Calculated properties

formula & space group & case & method & remark & lattice thermal conductivity at 300 K (with only the defect's mass change) [W/(m K)] \\
\hline
wurtzite AlN & P63mc & Zr(Al) center, charge -1, 2 unpaired electrons, no free-carrier scattering, 1e20 defects/cm³, averaged over directions & r2SCAN + T-matrix and Boltzmann transport & this method missed its lab check on dopants that give free carriers; leaves out scattering by the defect's spin or reorientation & 162 \\